Calculated properties

Crystal, Space group, Case, Method, Remark, Result
CdPb3SSe3, No. 44, -1% strain applied along the [100] axis, r2SCAN+rVV10, -, unit-cell parameter a 4.062 angstrom; lattice parameter b 8.600 angstrom; c-axis length 12.25 angstrom; ρ 7.786 g/cm3; average nearest-neighbor distance 2.776 angstrom; minimum distance from S to its nearest neighbors 2.694 angstrom
MgK2C2O6, No. 166, -, MACE-MPA-0 (machine-learned potential), -, formation enthalpy -2.1 eV atom⁻¹
Mg3MnO4, Pmmm, +1.6% biaxial strain in the (010) plane, DFT-LDA, -, net spin moment 0.0 μ_B/atom
AlSiO3, No. 162, +1% strain applied along the [1-100] axis, TASK, doubtful, conduction-band effective mass 1.29 mₑ
Mn8CdCaAs4, No. 10, -, HSE12, -, net spin moment 2.4 μ_B/atom
Sn3GeO8, Pmmm, -0.5% biaxial strain in the (010) plane, DFT (PBEsol), -, hole eff. mass (directional harmonic avg.) 1.497 mₑ; strain energy 1.097 meV atom⁻¹; avg. in-plane stress (+ = tension) -2.624 GPa
GaCdPd10As2, No. 47, "(100) biaxial strain, ε = -1%", DFT (PBEsol), -, density of electronic states g(E) within roughly 0.4 eV on either side of the Fermi level 0.336 states/eV per atom; strain energy 2.044 meV atom⁻¹; avg. in-plane stress (+ = tension) -2.098 GPa
Zn3S2Se, No. 186, at a pressure of 2 GPa, DFT (PBEsol), -, static relative permittivity 9